First-principles data

* CaCO3 [P212121]: r2SCAN density 2.73 g/cm³, energy above competing phases 9 meV/atom, cohesive energy 6.07 eV/atom; vs experiment: CaCO3 (R-3c): cohesive energy = 5.916 eV per atom; CaCO3 (calcite, R-3c): density = 2.7 g/cm³
* LiMgCl3 [R-3]: r²SCAN0 calculated band gap 8.38 eV
* Fe2F7 [Imma]: PBE largest atomic moment 3.84 μB, magnetisation 0.08 T, lead of parallel spins over the best other order -125 meV per magnetic atom
* NaCdIr2O6 [C2/m]: r2SCAN density 7.13 g/cm³, cohesive energy 4.31 eV/atom, states at Fermi level 0.29 per eV per atom
* YOBr [P4/nmm]: r²SCAN+D3 formation energy -3.26 eV/atom
* Ba3Ag3Bi2Sb [P-6m2]: HSE06 density 7.09 g/cm³
* BaOs2O6 [Fm-3m]: r2SCAN net magnetic moment 0.00 μB/atom
* NaCaMnO4 [Fdd2]: r²SCAN+U volume 13.7 Å³/atom
* LiLuAs [P4/nmm]: PBE net magnetic moment 0.00 μB/atom
* RbSbF6 [R-3]: G₀W₀@r²SCAN least direct gap by G0W0 from r2SCAN 10.55 eV, excess of the least direct gap over the band gap by G0W0 from r2SCAN 0.09 eV
* NaTlBaO3 [C2/c]: r²SCAN+rVV10 formation energy -1.79 eV/atom
* RbLiMnO2 [P-4m2]: r2SCAN calculated band gap 0.26 eV
* LuOCl [R-3m]: r²SCAN+rVV10 volume 18.1 Å³/atom
* NaNbSe2 [P63/mmc]: r²SCAN+rVV10 rise of pressure for each kelvin at fixed volume and 300 K by r2SCAN 2.49 MPa/K
* K2IrH7 [Imm2]: r2SCAN net magnetic moment 0.00 μB/atom
* Ta2ReRh [Fm-3m]: r2SCAN largest atomic moment 0.55 μB, magnetisation 0.00 T, size of the spin polarisation at Fermi level 0.0 %, lead of parallel spins over the best other order -24 meV per magnetic atom
* HoOsGa3 [Pm-3m]: r2SCAN density 10.89 g/cm³, energy above competing phases -3 meV/atom, states at Fermi level 0.38 per eV per atom
* CsPb2F5 [P-3m1]: r²SCAN+rVV10 net magnetic moment 0.00 μB/atom
* BaNi2Al9 [P6/mmm]: r2SCAN shear modulus 53 GPa, Young's modulus 131 GPa
* CsWF6 [P-1]: r²SCAN+U (remark: the magnetic order is undecided) largest atomic moment 0.44 μB, magnetisation 0.08 T, lead of parallel spins over the best other order 0.0 meV per magnetic atom
* Ba2TeO3 [Imm2]: r²SCAN+rVV10 net magnetic moment 0.00 μB/atom
* KN3 [P2/m]: r²SCAN+rVV10 formation energy -0.22 eV/atom; vs experiment: KN3 (I4/mcm): formation enthalpy = -0.33 kcal/mol
* Ti2SiO6 [P-1]: r2SCAN formation energy -3.17 eV/atom
* 1T-ZrTe2 [P-3m1]: r²SCAN+D4 net magnetic moment 0.00 μB/atom
* AuIn2 [Fm-3m]: r²SCAN, from the Fermi surface mean plasma frequency 7.64 eV
* CaYFeH5 [Imm2]: r2SCAN net magnetic moment 0.00 μB/atom
* BaLuCuS3 [Cmcm]: r2SCAN net magnetic moment 0.00 μB/atom
* PrB6 [Pm-3m]: PBE bulk modulus 175 GPa
* NbVS4Cl4 [C2]: r²SCAN+rVV10 density 3.29 g/cm³, energy above competing phases 35 meV/atom, cohesive energy 4.09 eV/atom
* Li9Mn4Ti3O16 [P-1]: r2SCAN density 3.88 g/cm³, energy above competing phases 47 meV/atom, cohesive energy 5.22 eV/atom, states at Fermi level 0.19 per eV per atom
* LiYTe2 [I41/amd]: r²SCAN+rVV10 net magnetic moment 0.00 μB/atom
* ZnSe [Fm-3m]: r2SCAN calculated band gap 0.00 eV; vs experiment: ZnSe (F-43m): band gap = 2.58 eV (298 K, direct)